Calculated properties

[PBEsol on HSE06 geometries] C-type Y2O3, Hf_Y, charge 0, spin 1/2, on the Y site with 6 O at a mean 2.28 Å, about C1 symmetry, nucleus: Y with 6 O at 2.23 to 2.43 Å, with the most spin (remark: hardly checked against measurements for such a metal; the orbital term is left out, and may be large; the isotropic part lacks core polarization): isotropic part of the ⁸⁹Y hyperfine tensor = -36.5 MHz, ⁸⁹Y dipolar hyperfine coupling constant T (A∥ = A_iso + 2T) = -3.05 MHz